DFT results

DFT-r2SCAN gives TaNbMo2 [Pm] a mean distance between the tantalum site and the 14 closest atoms of 2.975 Å.